First-principles data

Dy₃Ni₆Si₂ (space group Im-3m, No. 229), hydrogen interstitial (Hᵢ)
functional: r²SCAN
remark: 4f moments left out
binding energy of one added H atom: 1.02 eV
volume that one added H atom takes up: -0.6 Å³
change of the cell's net moment with one H atom added: 0.00 μB

URh2Si2 (space group I4/mmm), interstitial H
functional: r²SCAN
binding energy of one added H atom: -0.54 eV
volume that one added H atom takes up: 2.1 Å³
change of the cell's net moment with one H atom added: 0.35 μB